{"formula": "AlCl3 adsorption on Si(100)-2×1 with a single Cl on each atom of every dimer", "case": "molecularly adsorbed at 0.85 per nm²", "xc": "r2SCAN+rVV10", "shortest adsorbate–surface Al–Cl distance [Å]": 2.56, "largest change in d(Al–Cl) from the free to the adsorbed molecule [Å]": 0.024}